At the r²SCAN with the coupling to phonons level, La3Rh4Zn4 (space group Immm) shows an electronic heat capacity coefficient γel (r2SCAN functional) of 19.98 mJ/(mol K²).
According to r²SCAN with the coupling to phonons, Pa2AlC2 (space group I4/mmm) has an electronic heat capacity coefficient γel (r2SCAN functional) of 10.97 mJ/(mol K²).
According to r²SCAN with the coupling to phonons, Zr2TiN2 (space group C2/m) has an electronic heat capacity coefficient γel (r2SCAN functional) of 5.41 mJ/(mol K²).